Relaxed structures from a DFT study of Al(CH3)2ClF adsorbed on Al-terminated D023-ZrAl3(110)

They can include metastable forms and reference structures, such as a clean host or a free molecule. Learned potentials proposed many of the starting structures, and made any amorphous part.

A slab (Al67C2ClFH6Zr18), relaxed in rev-vdW-DF2 with the first 48 atoms held:
95
Lattice="12.1265 0 0 -0.2084 12.1247 0 0 0 27.5" pbc="T T F"
Al 6.063 0 6
Al 0.993 1.01 6
Al 8.05 2.021 6
Al 2.979 3.031 6
Al 10.036 4.042 6
Al 4.966 5.052 6
Al -0.104 6.062 6
Al 6.952 7.073 6
Al 1.882 8.083 6
Al 8.938 9.094 6
Al 3.869 10.104 6
Al 10.925 11.114 6
Al 3.529 0.505 7.417
Zr 10.662 1.439 7.417
Zr 5.437 2.602 7.417
Al 0.444 3.537 7.417
Al 7.502 4.546 7.417
Zr 2.508 5.481 7.417
Zr 9.41 6.644 7.417
Al 4.416 7.579 7.417
Al 11.474 8.588 7.417
Zr 6.481 9.523 7.417
Zr 1.256 10.685 7.417
Al 8.389 11.62 7.417
Al 6.063 0 8.834
Al 0.993 1.01 8.834
Al 8.05 2.021 8.834
Al 2.979 3.031 8.834
Al 10.036 4.042 8.834
Al 4.966 5.052 8.834
Al -0.104 6.062 8.834
Al 6.952 7.073 8.834
Al 1.882 8.083 8.834
Al 8.938 9.094 8.834
Al 3.869 10.104 8.834
Al 10.925 11.114 8.834
Zr 3.451 0.581 10.25
Al 10.584 1.516 10.25
Al 5.515 2.525 10.25
Zr 0.522 3.46 10.25
Zr 7.423 4.623 10.25
Al 2.43 5.558 10.25
Al 9.488 6.567 10.25
Zr 4.495 7.502 10.25
Zr 11.396 8.665 10.25
Al 6.403 9.599 10.25
Al 1.334 10.608 10.25
Zr 8.467 11.543 10.25
Al 6.066 0.001 11.585
Al 8.05 2.02 11.585
Al 10.033 4.04 11.582
Al -0.103 6.066 11.582
Al 1.883 8.083 11.585
Al 3.867 10.102 11.586
Al 0.999 1.016 11.705
Al 2.974 3.026 11.704
Al 4.98 5.068 11.712
Al 6.94 7.061 11.719
Al 8.95 9.105 11.719
Al 10.91 11.099 11.712
Zr 10.654 1.438 13.044
Zr 5.447 2.603 13.041
Zr 2.508 5.488 13.046
Zr 9.423 6.629 13.042
Zr 6.466 9.535 13.043
Zr 1.254 10.678 13.046
Al 7.45 4.606 13.41
Al 4.475 7.528 13.408
Al 11.413 8.637 13.407
Al 8.438 11.561 13.406
Al 3.411 0.621 13.474
Al 0.566 3.417 13.486
Al 6.044 0.01 14.232
Al 8.05 2.021 14.233
Al 10.054 4.031 14.228
Al -0.097 6.044 14.226
Al 1.881 8.082 14.234
Al 3.858 10.121 14.233
Al 4.998 5.086 14.506
Al 6.946 7.067 14.526
Al 8.943 9.098 14.525
Al 10.886 11.075 14.505
Al 0.928 0.94 14.642
Al 3.053 3.091 14.646
F 0.943 1.007 16.489
H -0.068 4.088 16.726
Cl 3.192 2.975 17.03
C 11.979 3.577 17.701
H 10.955 3.176 17.779
Al 1.194 2.165 17.869
H -0.036 4.346 18.482
H 2.372 0.348 19.253
C 1.609 1.115 19.458
H 0.716 0.597 19.842
H 1.991 1.747 20.275

A slab (Al67C2ClFH6Zr18), relaxed in rev-vdW-DF2 with the first 48 atoms held:
95
Lattice="12.1265 0 0 -0.2084 12.1247 0 0 0 27.5" pbc="T T F"
Al 6.063 0 6
Al 0.993 1.01 6
Al 8.05 2.021 6
Al 2.979 3.031 6
Al 10.036 4.042 6
Al 4.966 5.052 6
Al -0.104 6.062 6
Al 6.952 7.073 6
Al 1.882 8.083 6
Al 8.938 9.094 6
Al 3.869 10.104 6
Al 10.925 11.114 6
Al 3.529 0.505 7.417
Zr 10.662 1.439 7.417
Zr 5.437 2.602 7.417
Al 0.444 3.537 7.417
Al 7.502 4.546 7.417
Zr 2.508 5.481 7.417
Zr 9.41 6.644 7.417
Al 4.416 7.579 7.417
Al 11.474 8.588 7.417
Zr 6.481 9.523 7.417
Zr 1.256 10.685 7.417
Al 8.389 11.62 7.417
Al 6.063 0 8.834
Al 0.993 1.01 8.834
Al 8.05 2.021 8.834
Al 2.979 3.031 8.834
Al 10.036 4.042 8.834
Al 4.966 5.052 8.834
Al -0.104 6.062 8.834
Al 6.952 7.073 8.834
Al 1.882 8.083 8.834
Al 8.938 9.094 8.834
Al 3.869 10.104 8.834
Al 10.925 11.114 8.834
Zr 3.451 0.581 10.25
Al 10.584 1.516 10.25
Al 5.515 2.525 10.25
Zr 0.522 3.46 10.25
Zr 7.423 4.623 10.25
Al 2.43 5.558 10.25
Al 9.488 6.567 10.25
Zr 4.495 7.502 10.25
Zr 11.396 8.665 10.25
Al 6.403 9.599 10.25
Al 1.334 10.608 10.25
Zr 8.467 11.543 10.25
Al 6.066 0.001 11.582
Al 8.049 2.021 11.585
Al 10.033 4.041 11.585
Al -0.103 6.065 11.586
Al 1.882 8.083 11.585
Al 3.868 10.1 11.582
Al 0.998 1.016 11.704
Al 2.974 3.025 11.705
Al 4.981 5.067 11.712
Al 6.941 7.061 11.719
Al 8.951 9.105 11.719
Al 10.911 11.098 11.713
Zr 10.653 1.439 13.04
Zr 5.445 2.603 13.044
Zr 2.51 5.488 13.046
Zr 9.425 6.631 13.043
Zr 6.468 9.537 13.042
Zr 1.256 10.678 13.046
Al 7.453 4.606 13.406
Al 4.478 7.529 13.407
Al 11.416 8.638 13.408
Al 8.441 11.56 13.41
Al 3.407 0.624 13.486
Al 0.562 3.42 13.474
Al 6.045 0.01 14.228
Al 8.05 2.021 14.233
Al 10.055 4.032 14.232
Al -0.094 6.045 14.233
Al 1.883 8.084 14.234
Al 3.861 10.122 14.226
Al 5.004 5.09 14.506
Al 6.948 7.068 14.525
Al 8.944 9.099 14.526
Al 10.893 11.08 14.506
Al 0.92 0.95 14.645
Al 3.045 3.101 14.643
F 3.031 3.03 16.489
H 3.828 12.069 16.729
Cl 0.78 1.067 17.029
C 4.117 0.458 17.702
H 5.142 0.856 17.78
Al 2.779 1.873 17.869
H 3.794 11.815 18.485
H 1.603 3.69 19.255
C 2.367 2.924 19.458
H 3.261 3.443 19.839
H 1.988 2.292 20.277

A slab (Al67C2ClFH6Zr18), relaxed in rev-vdW-DF2 with the first 48 atoms held:
95
Lattice="12.1265 0 0 -0.2084 12.1247 0 0 0 27.5" pbc="T T F"
Al 6.063 0 6
Al 0.993 1.01 6
Al 8.05 2.021 6
Al 2.979 3.031 6
Al 10.036 4.042 6
Al 4.966 5.052 6
Al -0.104 6.062 6
Al 6.952 7.073 6
Al 1.882 8.083 6
Al 8.938 9.094 6
Al 3.869 10.104 6
Al 10.925 11.114 6
Al 3.529 0.505 7.417
Zr 10.662 1.439 7.417
Zr 5.437 2.602 7.417
Al 0.444 3.537 7.417
Al 7.502 4.546 7.417
Zr 2.508 5.481 7.417
Zr 9.41 6.644 7.417
Al 4.416 7.579 7.417
Al 11.474 8.588 7.417
Zr 6.481 9.523 7.417
Zr 1.256 10.685 7.417
Al 8.389 11.62 7.417
Al 6.063 0 8.834
Al 0.993 1.01 8.834
Al 8.05 2.021 8.834
Al 2.979 3.031 8.834
Al 10.036 4.042 8.834
Al 4.966 5.052 8.834
Al -0.104 6.062 8.834
Al 6.952 7.073 8.834
Al 1.882 8.083 8.834
Al 8.938 9.094 8.834
Al 3.869 10.104 8.834
Al 10.925 11.114 8.834
Zr 3.451 0.581 10.25
Al 10.584 1.516 10.25
Al 5.515 2.525 10.25
Zr 0.522 3.46 10.25
Zr 7.423 4.623 10.25
Al 2.43 5.558 10.25
Al 9.488 6.567 10.25
Zr 4.495 7.502 10.25
Zr 11.396 8.665 10.25
Al 6.403 9.599 10.25
Al 1.334 10.608 10.25
Zr 8.467 11.543 10.25
Al 6.063 0.004 11.586
Al 8.045 2.02 11.586
Al 10.035 4.042 11.585
Al -0.1 6.062 11.584
Al 1.883 8.079 11.584
Al 3.869 10.104 11.584
Al 0.993 1.01 11.699
Al 2.966 3.018 11.709
Al 4.978 5.064 11.704
Al 6.954 7.074 11.694
Al 8.956 9.112 11.721
Al 10.907 11.096 11.721
Zr 10.638 1.448 13.041
Zr 5.429 2.61 13.048
Zr 2.518 5.472 13.048
Zr 9.433 6.635 13.04
Zr 6.472 9.546 13.04
Zr 1.265 10.662 13.04
Al 3.443 0.588 13.444
Al 0.531 3.452 13.446
Al 7.417 4.629 13.439
Al 4.501 7.497 13.436
Al 11.418 8.643 13.421
Al 8.444 11.566 13.418
Al 6.049 0.02 14.236
Al 8.03 2.035 14.236
Al 10.037 4.042 14.231
Al -0.085 6.049 14.232
Al 1.896 8.065 14.232
Al 3.869 10.104 14.23
Al 0.956 0.971 14.477
Al 6.987 7.109 14.471
Al 8.955 9.111 14.537
Al 10.907 11.097 14.536
Al 2.978 3.025 14.633
Al 4.971 5.061 14.623
F 2.939 3.002 16.488
Cl 5.135 5.168 17.008
H 1.755 5.973 16.995
Al 3.261 4.105 17.901
C 1.812 5.415 17.944
H 0.833 4.932 18.103
H 1.947 6.151 18.753
H 4.706 2.306 19.029
C 3.91 2.99 19.363
H 3.103 2.373 19.79
H 4.322 3.595 20.185

A slab (Al67C2ClFH6Zr18), relaxed in rev-vdW-DF2 with the first 48 atoms held:
95
Lattice="12.1265 0 0 -0.2084 12.1247 0 0 0 27.5" pbc="T T F"
Al 6.063 0 6
Al 0.993 1.01 6
Al 8.05 2.021 6
Al 2.979 3.031 6
Al 10.036 4.042 6
Al 4.966 5.052 6
Al -0.104 6.062 6
Al 6.952 7.073 6
Al 1.882 8.083 6
Al 8.938 9.094 6
Al 3.869 10.104 6
Al 10.925 11.114 6
Al 3.529 0.505 7.417
Zr 10.662 1.439 7.417
Zr 5.437 2.602 7.417
Al 0.444 3.537 7.417
Al 7.502 4.546 7.417
Zr 2.508 5.481 7.417
Zr 9.41 6.644 7.417
Al 4.416 7.579 7.417
Al 11.474 8.588 7.417
Zr 6.481 9.523 7.417
Zr 1.256 10.685 7.417
Al 8.389 11.62 7.417
Al 6.063 0 8.834
Al 0.993 1.01 8.834
Al 8.05 2.021 8.834
Al 2.979 3.031 8.834
Al 10.036 4.042 8.834
Al 4.966 5.052 8.834
Al -0.104 6.062 8.834
Al 6.952 7.073 8.834
Al 1.882 8.083 8.834
Al 8.938 9.094 8.834
Al 3.869 10.104 8.834
Al 10.925 11.114 8.834
Zr 3.451 0.581 10.25
Al 10.584 1.516 10.25
Al 5.515 2.525 10.25
Zr 0.522 3.46 10.25
Zr 7.423 4.623 10.25
Al 2.43 5.558 10.25
Al 9.488 6.567 10.25
Zr 4.495 7.502 10.25
Zr 11.396 8.665 10.25
Al 6.403 9.599 10.25
Al 1.334 10.608 10.25
Zr 8.467 11.543 10.25
Al 6.066 0.001 11.585
Al 8.05 2.02 11.585
Al 10.033 4.04 11.582
Al -0.103 6.066 11.582
Al 1.882 8.083 11.585
Al 3.867 10.102 11.586
Al 0.999 1.016 11.705
Al 2.974 3.026 11.704
Al 4.98 5.068 11.713
Al 6.94 7.061 11.719
Al 8.95 9.105 11.719
Al 10.91 11.099 11.712
Zr 10.655 1.439 13.044
Zr 5.446 2.603 13.041
Zr 2.508 5.488 13.046
Zr 9.423 6.629 13.042
Zr 6.466 9.535 13.043
Zr 1.254 10.678 13.046
Al 7.449 4.606 13.41
Al 4.475 7.528 13.409
Al 11.412 8.637 13.407
Al 8.438 11.561 13.406
Al 3.41 0.622 13.474
Al 0.566 3.417 13.486
Al 6.044 0.01 14.232
Al 8.049 2.021 14.233
Al 10.054 4.031 14.228
Al -0.097 6.045 14.226
Al 1.881 8.083 14.234
Al 3.858 10.121 14.233
Al 4.997 5.086 14.506
Al 6.946 7.067 14.526
Al 8.943 9.098 14.525
Al 10.886 11.076 14.505
Al 0.927 0.94 14.643
Al 3.052 3.092 14.646
F 0.943 1.007 16.489
H 12.053 4.093 16.72
Cl 3.184 2.982 17.032
H 10.941 3.159 17.745
C 11.962 3.572 17.689
Al 1.185 2.169 17.868
H 12.05 4.336 18.479
H 2.364 0.364 19.268
C 1.595 1.127 19.464
H 0.701 0.606 19.842
H 1.965 1.765 20.282

A slab (Al67C2ClFH6Zr18), relaxed in rev-vdW-DF2 with the first 48 atoms held:
95
Lattice="12.1265 0 0 -0.2084 12.1247 0 0 0 27.5" pbc="T T F"
Al 6.063 0 6
Al 0.993 1.01 6
Al 8.05 2.021 6
Al 2.979 3.031 6
Al 10.036 4.042 6
Al 4.966 5.052 6
Al -0.104 6.062 6
Al 6.952 7.073 6
Al 1.882 8.083 6
Al 8.938 9.094 6
Al 3.869 10.104 6
Al 10.925 11.114 6
Al 3.529 0.505 7.417
Zr 10.662 1.439 7.417
Zr 5.437 2.602 7.417
Al 0.444 3.537 7.417
Al 7.502 4.546 7.417
Zr 2.508 5.481 7.417
Zr 9.41 6.644 7.417
Al 4.416 7.579 7.417
Al 11.474 8.588 7.417
Zr 6.481 9.523 7.417
Zr 1.256 10.685 7.417
Al 8.389 11.62 7.417
Al 6.063 0 8.834
Al 0.993 1.01 8.834
Al 8.05 2.021 8.834
Al 2.979 3.031 8.834
Al 10.036 4.042 8.834
Al 4.966 5.052 8.834
Al -0.104 6.062 8.834
Al 6.952 7.073 8.834
Al 1.882 8.083 8.834
Al 8.938 9.094 8.834
Al 3.869 10.104 8.834
Al 10.925 11.114 8.834
Zr 3.451 0.581 10.25
Al 10.584 1.516 10.25
Al 5.515 2.525 10.25
Zr 0.522 3.46 10.25
Zr 7.423 4.623 10.25
Al 2.43 5.558 10.25
Al 9.488 6.567 10.25
Zr 4.495 7.502 10.25
Zr 11.396 8.665 10.25
Al 6.403 9.599 10.25
Al 1.334 10.608 10.25
Zr 8.467 11.543 10.25
Al 8.05 2.02 11.584
Al 10.036 4.046 11.586
Al 12.018 6.062 11.586
Al 1.881 8.083 11.585
Al 3.872 10.104 11.584
Al 5.855 12.12 11.584
Al 1.011 1.028 11.721
Al 2.962 3.013 11.721
Al 4.966 5.052 11.699
Al 6.939 7.059 11.709
Al 8.951 9.106 11.704
Al 10.926 11.116 11.694
Zr 10.653 1.463 13.04
Zr 5.446 2.578 13.04
Zr 2.485 5.49 13.041
Zr 9.402 6.651 13.048
Zr 6.49 9.514 13.048
Zr 1.279 10.677 13.04
Al 3.473 0.559 13.421
Al 0.499 3.483 13.418
Al 7.416 4.63 13.443
Al 4.504 7.494 13.447
Al 11.39 8.671 13.439
Al 8.474 11.538 13.436
Al 8.05 2.021 14.23
Al 10.022 4.062 14.236
Al 12.003 6.077 14.236
Al 1.883 8.083 14.231
Al 3.888 10.09 14.232
Al 5.868 12.107 14.233
Al 1.01 1.028 14.537
Al 2.961 3.013 14.536
Al 4.929 5.012 14.477
Al 10.96 11.151 14.471
Al 6.951 7.066 14.632
Al 8.943 9.103 14.624
F 6.915 7.038 16.487
Cl 9.104 9.213 17.008
H 5.716 9.992 17
Al 7.238 8.138 17.902
C 5.783 9.44 17.951
H 4.807 8.953 18.119
H 5.919 10.181 18.755
H 8.695 6.341 19.015
C 7.897 7.019 19.356
H 7.095 6.396 19.782
H 8.31 7.621 20.18
